Computed values

LAK on r2SCAN geometries predicts that InGaZnO4 (R3m) with Ta on 6.25% of the Ga sites (7.7×10²⁰ cm⁻³) (crystal with Ga and Zn in separate layers, periodic array of neutral dopants, at the undoped r2SCAN lattice, no spin-orbit coupling) (remark: not checked against measurements) has a mean energy of the second-lowest Ta d level in the conduction band (above the valence band edge) of 4.55 eV, a bottom of the second-lowest Ta d level in the conduction band (above the valence band edge) of 4.45 eV, a top of the second-lowest Ta d level in the conduction band (above the valence band edge) of 4.61 eV, a filling of the second-lowest Ta d level in the conduction band of 0.0 % and a share on Ta of the second-lowest Ta d level in the conduction band of 51 %.